Q: What does HSE06+D3 give for CaY2Se4 (R-3m)?
A: The magnetic moment is 0.0 Bohr magnetons per atom.

Task: estimate the r²SCAN+rVV10 result for NaInSi2O6 (C2/c).
Answer: magnetic moment 0.0 Bohr magnetons per atom

Task: estimate the r2SCAN meta-GGA result for Ra2CaF6 (No. 147).
Answer: magnetic moment 0.0 Bohr magnetons per atom

Q: What does r²SCAN+rVV10 give for LaZrSn (No. 139)?
A: The magnetic moment is 0.6 Bohr magnetons per atom.

Q: What does r2SCAN meta-GGA give for Cu5Zn3S6 (No. 8)?
A: The magnetic moment is 0.0 Bohr magnetons per atom.

Task: estimate the r2SCAN meta-GGA result for Ba5Nb2O10 (C2).
Answer: magnetic moment 0.0 Bohr magnetons per atom

Q: What does r2SCAN meta-GGA give for HfTeS (No. 62)?
A: The magnetic moment is 0.0 Bohr magnetons per atom.

Task: estimate the r2SCAN meta-GGA result for molybdenum monoarsenide (No. 109).
Answer: magnetic moment 0.0 Bohr magnetons per atom

Q: What does r²SCAN+rVV10 give for Ba2Ru2HgAs2 (Amm2)?
A: The magnetic moment is 0.0 Bohr magnetons per atom.

Task: estimate the r2SCAN meta-GGA result for C15 LaNi2.
Answer: magnetic moment 0.0 Bohr magnetons per atom

Q: What does r²SCAN+U give for Sr2FeO4 (No. 139) (remark: the magnetic order is undecided)?
A: The magnetic moment is 0.6 Bohr magnetons per atom.

Task: estimate the r2SCAN meta-GGA result for Zn3(PO4)2 (P-1).
Answer: magnetic moment 0.0 Bohr magnetons per atom